orthorhombic FeLa2N3 [Immm] / r2SCAN+rVV10 / calculated VBM–CBM gap 0.5 eV
tetragonal AlZn2CuS4 [I-42m] / an optimally tuned hybrid with spin-orbit coupling / calculated VBM–CBM gap 3.5 eV
monoclinic Ta2MnZn2O8 [C2/c] / hybrid DFT (HSE06) / calculated VBM–CBM gap 4.1 eV
Nd2Rh4In3 [Cmce] / DFT (r2SCAN) (remark: 4f levels left out) / calculated VBM–CBM gap 0.0 eV
SeO2 [P42/mbc] / hybrid DFT (HSE06) / calculated VBM–CBM gap 5.1 eV
tetragonal Ba4RbSb3O [I4/mcm] / G0W0 with spin-orbit coupling / calculated VBM–CBM gap 1.9 eV
CdBeSe2 [Pna21] / hybrid DFT (HSE06) / calculated VBM–CBM gap 2.9 eV
monoclinic VZnBiO5 [P21/c] / hybrid DFT (HSE06) / calculated VBM–CBM gap 4.3 eV